Within AM05, CHfN3Ti3 (P4mm) is found to have a theoretical bandgap energy of 0.00 eV.